Crystal & Case & Theory & Remark & Arrhenius activation energy of the reaction from the adsorbed state at 250 °C [eV] & Common logarithm of the forward reaction rate coefficient (per second, from the adsorbed state) at 250 °C & log10 of the backward rate constant (s⁻¹) at 250 °C & log10 of the reaction probability at 250 °C \\
\hline
a-SiO$_{2}$ with an OH site density of 4.1 sites/nm² & reaction [C4H11O2Si]* + Mo(CO)6 → [C4H11O2Si]Mo(CO)5* + CO at a full inhibitor layer of butyltrihydroxysilane (bound by Si(nBu)(OH)3 + H* → SiC4H11O2* + H2O; 2.8 per nm²), lateral cell area 1.45 nm², under 10 Pa of gas & transition-state theory on HSE06-D3(BJ)//r²SCAN+rVV10 & not checked against measurements; an unconfirmed saddle; one patch of a glass that a learned potential made; the slab has a lower form; with estimated vibrations & 1.46 & -1.7 & 8.1 & -12.4 \\